Computed values

zinc-blende carborundum, Hf-for-Si substitution, 1 × 10²⁰ neutral defects per cubic centimeter | PBEsol (partly with r2SCAN force constants) + T-matrix and Boltzmann transport (remark: the same calculation in r2SCAN missed its lab check; from a small supercell, whose images affect the defect strongly) | lattice thermal conductivity at 300 K (free paths limited by boundaries to 20 nm): 30.0 W/(m K) | lattice thermal conductivity at 300 K (free paths limited by boundaries to 100 nm): 64.5 W/(m K) | lattice thermal conductivity at 300 K (free paths limited by boundaries to 1000 nm): 96.0 W/(m K)